Computed values

low-density a-InGaZnO4 (ρ = 4.75 g/cm³), O atom (neighbours Ga at 1.80 Å (which has 4 O), Ga at 1.84 Å (4 O), Zn at 2.03 Å (4 O)), defect-free, quenched sample 6, 1 eV broadening, energy scale calibrated to ZnO's measured peak
functional: r2SCAN with a full core hole
remark: not checked against measurements; a learned potential made the glass
O K-edge XANES peak cross-section (only peak): 1.22 Mb

amorphous Ga-Zn oxide (Ga:Zn = 1:1), O atom (neighbours Ga at 1.84 Å (which has 4 O), Ga at 1.92 Å (5 O), Zn at 1.97 Å (4 O)), defect-free, quenched sample 6, 1 eV broadening, energy scale calibrated to ZnO's measured peak
functional: LAK with a full core hole on r2SCAN geometries
remark: not checked against measurements; a learned potential made the glass
X-ray absorption cross-section σ at O K-edge peak 1 of 3: 1.17 Mb
peak absorption cross section at the oxygen K edge (2nd peak out of 3): 0.97 Mb
oxygen K-edge X-ray absorption cross section at peak 3 of 3: 0.47 Mb

amorphous In-Ga oxide (In:Ga = 1:1), O atom (neighbours In at 2.08 Å (which has 5 O), In at 2.10 Å (6 O), In at 2.13 Å (5 O); 2.38 Å from the defect) at an O vacancy (charge +2; the missing O was bonded to 3 In and 1 Ga; nearest metals In at 2.1 Å, Ga at 2.2 Å, In at 2.3 Å, In at 2.6 Å and Ga at 3.4 Å), 1 eV broadening, energy scale calibrated to ZnO's measured peak
functional: LAK with a full core hole on r2SCAN geometries
remark: not checked against measurements; a learned potential made the glass
X-ray absorption cross-section σ at O K-edge peak 1 of 3: 1.14 Mb
peak absorption cross section at the oxygen K edge (2nd peak out of 3): 0.51 Mb
oxygen K-edge X-ray absorption cross section at peak 3 of 3: 0.65 Mb

amorphous oxide of Ga and Zn in the atomic ratio 5:1, O atom (neighbours Ga at 1.82 Å (which has 4 O), Ga at 1.85 Å (4 O), Zn at 2.08 Å (4 O)), defect-free, quenched sample 7, 1 eV broadening, energy scale calibrated to ZnO's measured peak
functional: LAK with a full core hole on r2SCAN geometries
remark: not checked against measurements; a learned potential made the glass
X-ray absorption cross-section σ at O K-edge peak 1 of 2: 1.36 Mb
peak absorption cross section at the oxygen K edge (2nd peak out of 2): 0.34 Mb

amorphous oxide of In and Zn in the atomic ratio 1:5, O atom (neighbours Zn at 1.99 Å (which has 4 O), Zn at 2.00 Å (4 O), Zn at 2.07 Å (4 O), In at 2.33 Å (6 O), In at 2.34 Å (6 O)), defect-free, quenched sample 5, 1 eV broadening, energy scale calibrated to ZnO's measured peak
functional: r2SCAN with a full core hole
remark: not checked against measurements; a learned potential made the glass
X-ray absorption cross-section σ at O K-edge peak 1 of 4: 1.00 Mb
peak absorption cross section at the oxygen K edge (2nd peak out of 4): 0.92 Mb
oxygen K-edge X-ray absorption cross section at peak 3 of 4: 1.12 Mb
O K-edge XAS peak cross-section (peak 4 of 4): 0.32 Mb

a-In2O3, O atom (neighbours In at 2.05 Å (which has 6 O), In at 2.05 Å (5 O), In at 2.15 Å (6 O)), defect-free, quenched sample 6, 1 eV broadening, energy scale calibrated to ZnO's measured peak
functional: r2SCAN with half a core hole
remark: not checked against measurements; a learned potential made the glass
X-ray absorption cross-section σ at O K-edge peak 1 of 3: 0.96 Mb
peak absorption cross section at the oxygen K edge (2nd peak out of 3): 1.01 Mb
oxygen K-edge X-ray absorption cross section at peak 3 of 3: 0.98 Mb

amorphous In-Ga-Zn oxide (In:Ga:Zn = 3:1:1), O atom (neighbours Zn at 1.94 Å (which has 4 O), Zn at 1.95 Å (5 O), In at 2.08 Å (6 O), In at 2.45 Å (6 O)), defect-free, quenched sample 6, 1 eV broadening, energy scale calibrated to ZnO's measured peak
functional: LAK with a full core hole on r2SCAN geometries
remark: not checked against measurements; a learned potential made the glass
X-ray absorption cross-section σ at O K-edge peak 1 of 4: 0.82 Mb
peak absorption cross section at the oxygen K edge (2nd peak out of 4): 0.75 Mb
oxygen K-edge X-ray absorption cross section at peak 3 of 4: 0.70 Mb
O K-edge XAS peak cross-section (peak 4 of 4): 0.62 Mb

a-Ga2O3, O atom (neighbours Ga at 1.86 Å (which has 4 O), Ga at 1.87 Å (4 O), Ga at 1.90 Å (4 O)), defect-free, quenched sample 7, 1 eV broadening, energy scale calibrated to ZnO's measured peak
functional: r2SCAN with a full core hole
remark: not checked against measurements; a learned potential made the glass
X-ray absorption cross-section σ at O K-edge peak 1 of 3: 1.19 Mb
peak absorption cross section at the oxygen K edge (2nd peak out of 3): 1.17 Mb
oxygen K-edge X-ray absorption cross section at peak 3 of 3: 0.37 Mb

amorphous oxide of Ga and Zn in the atomic ratio 1:5, O atom (neighbours Ga at 1.81 Å (which has 4 O), Zn at 1.90 Å (4 O), Zn at 1.92 Å (4 O)), defect-free, quenched sample 6, 1 eV broadening, energy scale calibrated to ZnO's measured peak
functional: r2SCAN with half a core hole
remark: not checked against measurements; a learned potential made the glass
X-ray absorption cross-section σ at O K-edge peak 1 of 2: 1.39 Mb
peak absorption cross section at the oxygen K edge (2nd peak out of 2): 0.50 Mb

amorphous In-Ga-Zn oxide (In:Ga:Zn = 1:2:1), O atom (of a hydroxyl; neighbours Ga at 1.87 Å (which has 4 O), Zn at 2.10 Å (5 O); H at 0.985 Å; 0.98 Å from the defect) at interstitial H (charge +1; as a hydroxyl; nearest metals Ga at 2.4 Å, Ga at 2.8 Å, Ga at 2.8 Å, Zn at 2.8 Å and Ga at 2.9 Å), 1 eV broadening, energy scale calibrated to ZnO's measured peak
functional: r2SCAN with half a core hole
remark: not checked against measurements; a learned potential made the glass; includes a lasting rearrangement of the glass
X-ray absorption cross-section σ at O K-edge peak 1 of 2: 1.12 Mb
peak absorption cross section at the oxygen K edge (2nd peak out of 2): 1.25 Mb

In-Ga-Zn oxide (amorphous, 4:2:3 metal atomic ratio), O atom (neighbours Zn at 1.92 Å (which has 3 O), Ga at 2.10 Å (5 O), In at 2.10 Å (5 O), In at 2.58 Å (6 O); 3.3 Å from the defect) at an O vacancy (charge 0; the missing O was bonded to 1 In, 1 Ga and 1 Zn; nearest metals Ga at 1.5 Å, In at 1.7 Å, Zn at 2.3 Å, In at 3.2 Å and Zn at 3.4 Å), 1 eV broadening, energy scale calibrated to ZnO's measured peak
functional: r2SCAN with a full core hole
remark: not checked against measurements; a learned potential made the glass
X-ray absorption cross-section σ at O K-edge peak 1 of 3: 1.06 Mb
peak absorption cross section at the oxygen K edge (2nd peak out of 3): 0.73 Mb
oxygen K-edge X-ray absorption cross section at peak 3 of 3: 0.79 Mb

amorphous In-Ga-Zn oxide (In:Ga:Zn = 3:2:1), O atom (neighbours Ga at 1.88 Å (which has 4 O), In at 2.22 Å (6 O), In at 2.23 Å (6 O), In at 2.35 Å (6 O)), defect-free, quenched sample 1, 1 eV broadening, energy scale calibrated to ZnO's measured peak
functional: LAK with a full core hole on r2SCAN geometries
remark: not checked against measurements; a learned potential made the glass
X-ray absorption cross-section σ at O K-edge peak 1 of 2: 1.31 Mb
peak absorption cross section at the oxygen K edge (2nd peak out of 2): 0.72 Mb

In-Ga-Zn oxide (amorphous, 3:1:2 metal atomic ratio), O atom (of a hydroxyl; neighbours Zn at 1.99 Å (which has 4 O), In at 2.16 Å (6 O), Ga at 2.30 Å (5 O); H at 0.973 Å; 0.97 Å from the defect) at interstitial H (charge +1; as a hydroxyl; nearest metals Zn at 2.5 Å, In at 2.7 Å, Ga at 2.8 Å, Ga at 3.0 Å and In at 3.1 Å), 1 eV broadening, energy scale calibrated to ZnO's measured peak
functional: r2SCAN with a full core hole
remark: not checked against measurements; a learned potential made the glass; the structure isn't a minimum in HSE06
O K-edge XANES peak cross-section (only peak): 1.48 Mb

In-Ga-Zn oxide (amorphous, 2:3:1 metal atomic ratio), O atom (neighbours Ga at 1.86 Å (which has 4 O), In at 2.13 Å (5 O), In at 2.14 Å (6 O); 3.25 Å from the defect) at an O vacancy (charge +2; the missing O was bonded to 2 In and 1 Ga; nearest metals In at 2.1 Å, In at 2.4 Å, Ga at 2.8 Å, Ga at 3.1 Å and Zn at 3.3 Å), 1 eV broadening, energy scale calibrated to ZnO's measured peak
functional: r2SCAN with half a core hole
remark: not checked against measurements; a learned potential made the glass; includes a lasting rearrangement of the glass
X-ray absorption cross-section σ at O K-edge peak 1 of 4: 0.91 Mb
peak absorption cross section at the oxygen K edge (2nd peak out of 4): 0.92 Mb
oxygen K-edge X-ray absorption cross section at peak 3 of 4: 0.91 Mb
O K-edge XAS peak cross-section (peak 4 of 4): 0.46 Mb

In-Ga-Zn oxide (amorphous, 1:4:1 metal atomic ratio), O atom (neighbours Ga at 1.90 Å (which has 6 O), Ga at 2.00 Å (6 O), In at 2.14 Å (5 O)), defect-free, quenched sample 2, 1 eV broadening, energy scale calibrated to ZnO's measured peak
functional: r2SCAN with half a core hole
remark: not checked against measurements; a learned potential made the glass
X-ray absorption cross-section σ at O K-edge peak 1 of 3: 0.98 Mb
peak absorption cross section at the oxygen K edge (2nd peak out of 3): 1.22 Mb
oxygen K-edge X-ray absorption cross section at peak 3 of 3: 0.52 Mb

amorphous In-Zn oxide (In:Zn = 1:3), O atom (of a hydroxyl; neighbours Zn at 2.04 Å (which has 4 O), Zn at 2.07 Å (4 O), In at 2.31 Å (6 O); H at 1.005 Å; 1.01 Å from the defect) at interstitial H (charge +1; as a hydroxyl; nearest metals Zn at 2.2 Å, Zn at 2.5 Å, In at 2.7 Å, In at 2.8 Å and Zn at 2.8 Å), 1 eV broadening, energy scale calibrated to ZnO's measured peak
functional: r2SCAN with half a core hole
remark: not checked against measurements; a learned potential made the glass
O K-edge XANES peak cross-section (only peak): 1.25 Mb